DFT results

1. TaTiRu6 [P4/mmm]: DFT (r2SCAN) average volume per atom 14 Å^3/atom
2. Ba3S2Se [P-3m1]: hybrid DFT (HSE06) calculated minimum direct band gap 3.182 eV
3. SrCaBi4O8 [Cm]: rVV10 calculated E_gap 2.3 eV
4. Er3InO [Pm-3m], on the lattice of Sc3InO: mBEEF magnetic moment per atom 1.5 μB per atom
5. Pb2Sb2O4BrCl [Amm2]: BEEF-vdW effective mass of electrons 0.34 mₑ
6. T′-phase La2CuO4, -2% biaxial strain in the (001) plane: PET-OMAD-S (machine-learned potential) energy relative to the unstrained structure 5.166 meV atom⁻¹, mean in-plane stress σ_∥ (positive = tensile) -2.523 GPa
7. MgZn2F6 [P-31m]: vdW-DF-cx effective mass of electrons 0.48 mₑ
8. Cs3Li3As2 [R-3m]: DFT (LDA) (remark: doubtful) hole effective mass (harmonic mean over directions) 2.047 mₑ
9. ZrCo2P2 [I4/mmm]: HSE12 calculated E_gap 0.0 eV
10. PtAg4Sn [C2/m]: hybrid DFT (HSE06) lowest optical phonon frequency at Γ (imaginary shown as negative) 58.33 cm^-1
11. Pt2AgCu3 [P4/mmm]: DFT (PBEsol) bulk modulus B_0 190 GPa
12. KC [Immm]: BEEF-vdW calculated minimum direct band gap 3.224 eV
13. RbKMg2As2 [P4mm]: PET-OMat-S (machine-learned potential) formation enthalpy -0.7 eV per atom
14. β-BeO: RS-DDH calculated E_gap 10.6 eV [observed: BeO (P63mc): band gap = 10.6 eV]
15. AgMnO2 [C2/m], +1% biaxial strain in the (100) plane: PET-OMat-S (machine-learned potential) (remark: not the ground state) average volume per atom 13 Å^3/atom
16. YRuSi [P4/nmm]: hybrid DFT (HSE06) lowest optical phonon frequency at Γ (imaginary shown as negative) 134.8 cm^-1
17. Mn3FeAu2C2 [Pm]: DFT (PBEsol) density of electronic states g(E) within roughly 0.4 eV on either side of the Fermi level 0.659 states/eV per atom, spin polarization near the Fermi level -20.05 %, G_VRH 78.26 GPa, Hill-averaged Young's modulus 206.0 GPa, max. Γ phonon freq. (computed cell) 679.5 cm^-1, largest local spin magnetic moment μ_spin 2.297 μB
18. SiGe [Fmmm], at 1 GPa: DFT (LDA) lowest optical phonon frequency at Γ (imaginary shown as negative) 99.64 cm^-1
19. AuCd-type NbPt: hybrid DFT (HSE06) density of electronic states g(E) within roughly 0.4 eV on either side of the Fermi level 0.657 states/eV per atom
20. GdAlTe2 [P1]: hybrid DFT (HSE06) calculated E_gap 0.0 eV
21. CaAu2Se2 [P-3m1], on the lattice of CaAg2Se2: DFT (r2SCAN) (remark: without LO-TO splitting) maximum zone-center phonon frequency (no LO-TO splitting) 174 cm^-1
22. SnSi4Ge2C3 [Cm]: hybrid DFT (HSE06) formation enthalpy 0.3 eV per atom
23. In3Ga3AlAs7 [R3m], on the lattice of In3Ga3AlP7: BEEF-vdW calculated minimum direct band gap 0.512 eV
24. Pb4Se3Te [R-3m]: HISS calculated E_gap 1.0 eV
25. AgNi2In [P6_3/mmc], on the lattice of MgNi2In: hybrid DFT (HSE06) calculated E_gap 0.0 eV
26. IrAlS [Pmn21]: DFT (PBEsol) average volume per atom 16 Å^3/atom
27. Zr2AuZn [P4/mmm]: AM05 average volume per atom 18 Å^3/atom
28. Fe2AlSi [P4/mmm], -1.2% biaxial strain in the (100) plane: hybrid DFT (HSE06) calculated E_gap 0.0 eV
29. Rb2SeCl6 [Fm-3m]: DSH calculated E_gap 4.3 eV
30. Ba4Cu2Sb3P [Cm]: DFT (r2SCAN) average Cu-site bond length (4 nearest neighbors) 2.622 angstrom
31. InGa5P3Sb3 [P3m1], -1% biaxial strain in the (11-20) plane: DFT (r2SCAN) (remark: without LO-TO splitting) maximum zone-center phonon frequency (no LO-TO splitting) 364 cm^-1
32. AgHfZn4 [P6/mmm]: DFT (PBEsol) (remark: doubtful: two programs disagree under PBEsol) lowest optical phonon frequency at Γ (imaginary shown as negative) 78.61 cm^-1